Simulation summary

At the WC level, cubic ordered Mg₀.₇₅Cd₀.₂₅S in P4̄3m (remark: doubtful: it includes the strain energy of another functional's geometry) shows an energy relative to the composition-weighted average of MgS and CdS in their F4̄3m forms of -0.769 meV atom⁻¹.
At the HSE level, cubic ordered Mg₀.₂₅Cd₀.₇₅S in P4̄3m (remark: doubtful: it includes the strain energy of another functional's geometry) shows an energy relative to the composition-weighted average of MgS and CdS in their F4̄3m forms of 0.658 meV atom⁻¹.
According to WC, tetragonal ordered Mg₀.₅Cd₀.₅S in P4̄m2 (remark: doubtful: it includes the strain energy of another functional's geometry) has an energy relative to the composition-weighted average of MgS and CdS in their F4̄3m forms of -0.116 meV atom⁻¹.